First-principles data

[r2SCAN on HSE06 geometries] bixbyite In2O3 [Ia-3], Os on In's site, charge +1, spin 1, on the In site with 6 O at a mean 2.18 Å, about Ci symmetry, nucleus: In with 6 O at 2.11 to 2.22 Å, 3.83 Å from the atom with the most spin, mean of 2 alike (remark: rough, as it's sensitive to the k-mesh; the isotropic part lacks core polarization): Fermi contact hyperfine parameter a of ¹¹⁵In = 31.5 MHz, axial hyperfine parameter b for indium-115 (with A∥ = a + 2b) = 1.38 MHz